{"formula": "Ba5Sb2O2", "sg": "Cc", "case": "(10-1) surface", "xc": "r2SCAN+rVV10", "remark": "perhaps lowered by a distortion", "surface energy σ [J/m^2]": 0.63}
{"formula": "trigonal HfNbInC", "sg": "P-3m1, no. 164", "case": "(10-10)-oriented surface", "xc": "r2SCAN", "surface energy σ [J/m^2]": 1.86}
{"formula": "cubic CuCo4S8", "sg": "F-43m, no. 216", "case": "(100)-oriented surface, no spin", "xc": "r2SCAN", "surface energy σ [J/m^2]": 0.48}
{"formula": "tetragonal Ba3Sc2O6", "sg": "I4/mmm, no. 139", "case": "(001)-oriented surface", "xc": "r2SCAN", "surface energy σ [J/m^2]": 0.56}
{"formula": "Mn3Rh13", "sg": "Amm2", "case": "(111) surface", "xc": "r2SCAN", "surface energy σ [J/m^2]": 2.05}
{"formula": "monoclinic ZnSnAsP", "sg": "Cc, no. 9", "case": "(001)-oriented surface", "xc": "r2SCAN+rVV10", "surface energy σ [J/m^2]": 0.96}
{"formula": "cubic TaMn3Ni12", "sg": "Im-3m, no. 229", "case": "(110)-oriented surface", "xc": "r2SCAN", "surface energy σ [J/m^2]": 2.47}
{"formula": "gamma-P3N5", "case": "(101)-oriented surface", "xc": "r2SCAN", "remark": "may be polar", "surface energy σ [J/m^2]": 1.72}
{"formula": "tetragonal SrSmFeO4", "sg": "I4mm, no. 107", "case": "(110)-oriented surface", "xc": "r2SCAN", "surface energy σ [J/m^2]": 1.01}
{"formula": "monoclinic Sr2InF7", "sg": "P2_1/c, no. 14", "case": "(120)-oriented surface", "xc": "r2SCAN", "remark": "perhaps lowered by a distortion", "surface energy σ [J/m^2]": 0.60}
{"formula": "orthorhombic Na2CdS2", "sg": "Ibam, no. 72", "case": "(121)-oriented surface", "xc": "r2SCAN+rVV10", "surface energy σ [J/m^2]": 0.47}
{"formula": "hexagonal SrCo2Ga3", "sg": "P6/mmm, no. 191", "case": "(10-10)-oriented surface", "xc": "r2SCAN", "surface energy σ [J/m^2]": 0.99}